Q: What does r2SCAN give for a neutral C vacancy (VC) (site 7 of 8) in monoclinic HfSi₇C₈ (Pm, No. 6) (32-atom cell, μ_i = μ_i(pure element))?
A: The defect formation enthalpy ΔH_f is 2.22 eV.

Q: What does PET-MAD-S 1.6 (machine-learned potential) give for neutral Ag on the Cu site (AgCu) in cubic AgCuNiAl (F-43m, No. 216) (32-atom cell, μ_i = μ_i(pure element))?
A: The defect formation enthalpy ΔH_f is 0.52 eV.

Q: What does PET-OMat-S (machine-learned potential) give for a neutral Pb vacancy in Pb2SSe (R-3m) (28-atom cell, from the pure elements)?
A: The defect formation enthalpy ΔH_f is 1.85 eV.

Task: estimate the r2SCAN result for a neutral S vacancy in Hg2STe (P63mc) (32-atom cell, from the pure elements) (remark: doubtful).
Answer: defect formation enthalpy ΔH_f 1.02 eV

Q: What does PET-OMat-S+D3(BJ) (machine-learned potential) give for a neutral Zn vacancy (VZn) (site 3 of 5) in trigonal CdZn₅S₆ (P3m1, No. 156) (48-atom cell, μ_i = μ_i(pure element))?
A: The defect formation enthalpy ΔH_f is 3.81 eV.

Task: estimate the rev-vdW-DF2 result for neutral Te on the Sn site (TeSn) in rhombohedral SnSb₂Te₄ (R-3m, No. 166) (28-atom cell, μ_i = μ_i(pure element)).
Answer: defect formation enthalpy ΔH_f 1.41 eV

Q: What does PBEsol give for a neutral Al vacancy (VAl) (site 2 of 5) in trigonal ordered W₀.₅Mo₀.₅Al₅ (P312, No. 149) (36-atom cell, μ_i = μ_i(pure element)) (remark: doubtful: it includes the strain energy of another functional's geometry)?
A: The defect formation enthalpy ΔH_f is 2.13 eV.

Task: estimate the PBEsol result for a neutral In-on-Sc antisite (site 2 of 3) in YSc6InN8 (Cmmm) (32-atom cell, from the pure elements) (remark: doubtful: it includes the strain energy of another functional's geometry).
Answer: defect formation enthalpy ΔH_f 4.55 eV

Q: What does SevenNet-0 (machine-learned potential) give for a neutral interstitial Li atom (Liᵢ) in trigonal ordered In₀.₅Ga₀.₅N (P3m1, No. 156) (36-atom supercell, +1% in-plane biaxial strain, (0001)-oriented in the ordered crystal's frame, pure-element reservoirs)?
A: The defect formation enthalpy ΔH_f is 0.09 eV.

Q: What does PET-OMAD-S (machine-learned potential) give for a neutral interstitial H atom (Hᵢ) in α-Zr (36-atom cell, μ_i = μ_i(pure element))?
A: The defect formation enthalpy ΔH_f is -0.74 eV.

Q: What does PET-OMat-S (machine-learned potential) give for neutral C on the Al site (CAl) (next to 1 C and 3 N) in rhombohedral Al₆C₃N₂ (R-3m, No. 166) (33-atom cell, μ_i = μ_i(pure element))?
A: The defect formation enthalpy ΔH_f is 4.20 eV.

Q: What does PBE+D3(BJ) give for a neutral Sb vacancy (VSb) (site 3 of 4) in triclinic ordered Sb₂Te₂.₅Se₀.₅ (P1, No. 1) (30-atom cell, μ_i = μ_i(pure element))?
A: The defect formation enthalpy ΔH_f is 1.59 eV.